Calculated properties

## In2Al2Ga2Te5Se [Cm], +4.5% uniaxial strain along [010], other dimensions held
r2SCAN+D3(BJ) results
energy difference ΔE with respect to the unstrained lattice: 12.96 meV per atom
σ$_{uniaxial}$ (tensile > 0): 2.811 GPa

## tetragonal molybdenum monoboride (MoB) [I4$_{1}$/amd, #141], +3% strain along [001], no Poisson relaxation
PET-OMat-S (machine-learned potential) results
energy difference ΔE with respect to the unstrained lattice: 12.77 meV per atom
σ$_{uniaxial}$ (tensile > 0): 12.38 GPa

## hexagonal Sc$_{3}$CuSiS$_{7}$ [P6$_{3}$, #173], +2.25% shear deformation between [1$\bar{1}$00] and [11$\bar{2}$0]
MACE-MPA-0+D3(BJ) (machine-learned potential) results
energy difference ΔE with respect to the unstrained lattice: 1.097 meV per atom
shearing stress (τ): 0.877 GPa

## monoclinic Hf$_{3}$ZrPd$_{4}$Ge$_{4}$ [Pm, #6], biaxial ε$_{∥}$ = -0.5%, (001) plane
PET-OMat-S (machine-learned potential) results
energy difference ΔE with respect to the unstrained lattice: 0.706 meV per atom
mean in-plane normal stress in the tension-positive convention: -1.332 GPa

## epsilon-Ti2N [P42/mnm], +2.4% biaxial strain in the (110) plane, other dimensions held
SevenNet-l3i5 (machine-learned potential) results
energy difference ΔE with respect to the unstrained lattice: 20.61 meV per atom
mean in-plane normal stress in the tension-positive convention: 10.37 GPa

## SeO2 [P42/mbc], +6.75% shear strain between [110] and [001]
SevenNet-0+D3(BJ) (machine-learned potential) results
energy difference ΔE with respect to the unstrained lattice: 0.280 meV per atom
shearing stress (τ): 0.195 GPa

## tetragonal HfScIr$_{2}$ [P4$_{2}$/mmc, #131], +3.6% [100] uniaxial strain
r2SCAN+SOC results
energy difference ΔE with respect to the unstrained lattice: -5.329 meV per atom
σ$_{uniaxial}$ (tensile > 0): 1.806 GPa

## IrCo2Ni8 [C2/m], -3% uniaxial strain along [010], other dimensions held
PET-OMat-S (machine-learned potential) results
energy difference ΔE with respect to the unstrained lattice: 8.873 meV per atom
σ$_{uniaxial}$ (tensile > 0): -8.684 GPa

## tetragonal V$_{3}$B$_{2}$ [P4/mbm, #127], biaxial ε$_{∥}$ = -0.8%, (001) plane
SevenNet-l3i5 (machine-learned potential) results
energy difference ΔE with respect to the unstrained lattice: 1.826 meV per atom
mean in-plane normal stress in the tension-positive convention: -3.653 GPa

## Sr2Sc2O5 [P4/mmm], -0.75% biaxial strain in the (100) plane
rigid-ion Morse (force field) results
energy difference ΔE with respect to the unstrained lattice: 0.793 meV per atom
mean in-plane normal stress in the tension-positive convention: -1.180 GPa

## tetragonal CaRuCuSi$_{2}$ [I$\bar{4}$m2, #119], biaxial ε$_{∥}$ = -1%, (001) plane
OFR2 results
remark: doubtful
energy difference ΔE with respect to the unstrained lattice: 1.818 meV per atom

## hexagonal SiSn [P6$_{3}$mc, #186], biaxial ε$_{∥}$ = +3%, (0001) plane
r²SCAN results
energy difference ΔE with respect to the unstrained lattice: 22.20 meV per atom
mean in-plane normal stress in the tension-positive convention: 4.091 GPa

## trigonal In$_{5}$GaP$_{6}$ [P3m1, #156], (0001) plane strained biaxially by +2%, remaining dimensions unchanged
PET-OMat-S (machine-learned potential) results
energy difference ΔE with respect to the unstrained lattice: 8.882 meV per atom
mean in-plane normal stress in the tension-positive convention: 2.659 GPa

## tetradymite-type Bi2Te2Se [R-3m], +3% uniaxial strain along [11-20]
optB86b-vdW results
energy difference ΔE with respect to the unstrained lattice: 4.394 meV per atom
σ$_{uniaxial}$ (tensile > 0): 1.414 GPa

## L12 Pt$_{3}$Al, (110) plane strained biaxially by +1.6%, remaining dimensions unchanged
SevenNet-0 (machine-learned potential) results
energy difference ΔE with respect to the unstrained lattice: 10.95 meV per atom
mean in-plane normal stress in the tension-positive convention: 6.959 GPa

## SmB5C [P4mm], -0.5% equibiaxial strain in (001)
SevenNet-l3i5 (machine-learned potential) results
energy difference ΔE with respect to the unstrained lattice: 0.553 meV per atom
mean in-plane normal stress in the tension-positive convention: -1.800 GPa

## trigonal LaAgSeSO$_{8}$ [P3m1, #156], (0001) plane strained biaxially by +2.4%, remaining dimensions unchanged
PET-MAD-S 1.6 (machine-learned potential) results
energy difference ΔE with respect to the unstrained lattice: 7.403 meV per atom
mean in-plane normal stress in the tension-positive convention: 2.918 GPa

## Pt4Ni5 [I4/mmm], +0.8% biaxial strain in the (001) plane
MEAM (force field) results
energy difference ΔE with respect to the unstrained lattice: 1.220 meV per atom
mean in-plane normal stress in the tension-positive convention: 1.875 GPa

## rhombohedral CsPtF$_{6}$ [R$\bar{3}$m, #166], -3% strain along [1$\bar{1}$00], no Poisson relaxation
r²SCAN results
energy difference ΔE with respect to the unstrained lattice: 3.119 meV per atom
σ$_{uniaxial}$ (tensile > 0): -1.390 GPa

## orthorhombic SnPtO$_{4}$ [Cmmm, #65], biaxial ε$_{∥}$ = +1.5%, (100) plane
mBEEF results
energy difference ΔE with respect to the unstrained lattice: 8.030 meV per atom
mean in-plane normal stress in the tension-positive convention: 8.426 GPa

## GaAlPAs [Pmm2], -1% biaxial strain in the (001) plane
GGA-PBEsol results
energy difference ΔE with respect to the unstrained lattice: 1.744 meV per atom
mean in-plane normal stress in the tension-positive convention: -1.263 GPa

## trigonal Be$_{3}$Zn$_{3}$S$_{4}$Te$_{2}$ [P3m1, #156], biaxial ε$_{∥}$ = +1.5%, (0001) plane
GGA-PBEsol results
energy difference ΔE with respect to the unstrained lattice: 3.994 meV per atom
mean in-plane normal stress in the tension-positive convention: 2.260 GPa

## ZrRh6Al [P4/mmm], -1% biaxial strain in the (001) plane
SevenNet-0 (machine-learned potential) results
energy difference ΔE with respect to the unstrained lattice: 1.140 meV per atom
mean in-plane normal stress in the tension-positive convention: -1.258 GPa

## rhombohedral CdHg$_{3}$S$_{4}$ [R3m, #160], +2.4% [11$\bar{2}$0] uniaxial strain
GGA-PBEsol results
energy difference ΔE with respect to the unstrained lattice: 2.010 meV per atom
σ$_{uniaxial}$ (tensile > 0): 1.114 GPa